When gaseous MoCl5(hmds) (name: (bis(trimethylsilyl)amido)pentachloromolybdenum) is calculated with ωB97M-V//ωB97X-D3(BJ), the Mo 4d character of the added electron's orbital in the geometry-optimised anion is 63 %, the Cl 3p character of the added electron's orbital in the geometry-optimised anion is 34 % and the rms radius of the added electron's orbital at the anion equilibrium geometry is 1.7 Å.

When gaseous MoCp2Me2 (name: bis(cyclopentadienyl)dimethylmolybdenum) is calculated with ωB97M-V//ωB97X-D3(BJ), the Mo 4d character of the added electron's orbital in the geometry-optimised anion is 59 % and the C 2p character of the added electron's orbital in the geometry-optimised anion is 32 %.